Computed values

CuCd2GaTe4 (I-4)
functional: r2SCAN+rVV10
net magnetization: 0.00 μ_B/atom

monoclinic Y6Pd2C (C2/m, no. 12)
functional: HSE06
remark: the magnetic order is undecided
net magnetization: 0.14 μ_B/atom

Hg16Be16Te31S (C2)
functional: HSEsol
net magnetization: 0.00 μ_B/atom

tetragonal Cu3NbO4 (I-42m, no. 121)
functional: r2SCAN
net magnetization: 0.00 μ_B/atom

tetragonal Ba7HoCu16O16 (I-42m, no. 121)
functional: PBEsol
remark: 4f moments left out
net magnetization: 0.00 μ_B/atom

hexagonal ErIrIn (P-62m, no. 189)
functional: r2SCAN
remark: 4f moments left out
net magnetization: 0.00 μ_B/atom

monoclinic NbWS4 (Pm, no. 6)
functional: r2SCAN+D4
net magnetization: 0.00 μ_B/atom

orthorhombic ZrVW (Imma, no. 74)
functional: r2SCAN+rVV10
remark: the magnetic order is undecided
net magnetization: 0.00 μ_B/atom

YHfSn (P4/nmm)
functional: r2SCAN
remark: the magnetic order is undecided
net magnetization: 0.02 μ_B/atom

LaAu2 (Imma)
functional: PBEsol
net magnetization: 0.00 μ_B/atom

hexagonal Nb4InC2As (P-6m2, no. 187)
functional: r2SCAN
net magnetization: 0.00 μ_B/atom

rhombohedral Li2MoBr6 (R-3, no. 148)
functional: r2SCAN+rVV10
net magnetization: 0.22 μ_B/atom